| Formula | Symmetry | Method | Calculated band gap [eV] |
|---|---|---|---|
| monoclinic Pa2TeO8 | C2/m | HSE06 | 3.70 |